Computed values

magnesium lutetium hafnium oxide (MgLu2HfO6) [R-3, No. 148] | PET-OMAD-S (machine-learned potential) | atomic volume 12.6 A^3/atom
tetragonal SrHfO3, +4.5% biaxial strain in the (100) plane | DFT (PBEsol) | strain energy per atom 52.26 meV/atom | average in-plane stress (σxx + σyy)/2 (tensile > 0) 12.77 GPa
gold indium gallium oxide (Au2InGaO4) [Pmma, No. 51] | DFT (PBEsol) | lowest q = 0 optical phonon frequency ν_opt (minus sign if imaginary) 39.62 cm-1
Al4 C1 N2 O1 [I-42m, No. 121] | r2SCAN+D4 (remark: without LO-TO splitting) | highest Γ-point phonon frequency 844 cm-1
Sr-Ca-Mg-Ag compound Sr5CaMg2Ag4 [I4/mmm, No. 139] | r2SCAN meta-GGA | atomic volume 31.2 A^3/atom
Mg1 Se4 Te1 Zn4 [Imm2, No. 44] | DFT (PBEsol) | average electron effective mass 0.10 m₀
C4 Cd3 N8 Sr1 [R-3m, No. 166] | DFT (PBEsol) | atomic volume 13.9 A^3/atom
Mg-Cu compound MgCu [P4/mmm, No. 123], on the lattice of MgNi | r2SCAN meta-GGA | lowest q = 0 optical phonon frequency ν_opt (minus sign if imaginary) 282.6 cm-1
Ba-Ca-Hg-Al compound BaCaHg2Al2 [P-3m1, No. 164] | BEEF-vdW | density of states within about 0.2 eV of the Fermi energy 0.442 states/eV per atom | G_VRH 27.14 GPa | Young's modulus (Voigt–Reuss–Hill average) 65.68 GPa | elastic constant C11 91.45 GPa | elastic constant C12 20.27 GPa | elastic constant C13 17.12 GPa
dehydroxylated pyrophyllite (Al2Si4O11) [P-1, No. 2], -1.5% uniaxial strain along [010] | rVV10 (remark: without LO-TO splitting) | highest Γ-point phonon frequency 1084 cm-1
Sr3Ca5N4Se [Cm] | r2SCAN meta-GGA | average electron effective mass 1.30 m₀
Y2Ni2Te [P-6m2] | HSE06 hybrid DFT | density of states within about 0.2 eV of the Fermi energy 0.669 states/eV per atom | G_VRH 19.12 GPa | Young's modulus (Voigt–Reuss–Hill average) 53.09 GPa | elastic constant C11 109.5 GPa | elastic constant C12 67.27 GPa | elastic constant C13 57.66 GPa
Ga1 In1 S1 Se2 [Cc, No. 9] | r2SCAN meta-GGA | calculated VBM–CBM gap 1.50 eV
barium strontium calcium oxide (Ba2Sr3CaO6) [C2/m, No. 12] | DFT (PBEsol) | highest Γ-point phonon frequency of the simulation cell 397.1 cm-1
copper phosphide (Cu3P) [P63/mmc, No. 194] | DFT (PBEsol) | density of states within about 0.2 eV of the Fermi energy 0.079 states/eV per atom | elastic constant C11 169.1 GPa | elastic constant C12 183.9 GPa | elastic constant C13 83.51 GPa | elastic constant C33 285.3 GPa | elastic constant C44 28.00 GPa
francium scandium fluoride (Fr3ScF6) [I4/m, No. 87], on the lattice of Fr3LuF6 | HSE06 hybrid DFT | calculated minimum vertical band gap 7.677 eV